{"formula": "TiLiCl3", "sg": "#182", "xc": "r²SCAN+U", "remark": "the magnetic order is undecided", "magnetic moment [μB/atom]": 0.00}
{"formula": "LiF", "sg": "#160", "xc": "HSE06", "magnetic moment [μB/atom]": 0.00}
{"formula": "ReVBr3Cl3", "sg": "#143", "xc": "r²SCAN+U", "magnetic moment [μB/atom]": 0.00}
{"formula": "CsI", "sg": "Cmcm", "xc": "PBE", "magnetic moment [μB/atom]": 0.00}
{"formula": "FeCs3S5", "sg": "#15", "xc": "r²SCAN+rVV10", "magnetic moment [μB/atom]": 0.00}
{"formula": "Mo2VGaO6", "sg": "#146", "xc": "r²SCAN+U+rVV10", "magnetic moment [μB/atom]": 0.00}
{"formula": "WMgSrBaO6", "sg": "#216", "xc": "HSE06", "magnetic moment [μB/atom]": 0.00}
{"formula": "Bi4Ge3Te9", "sg": "#166", "xc": "r²SCAN+rVV10", "magnetic moment [μB/atom]": 0.00}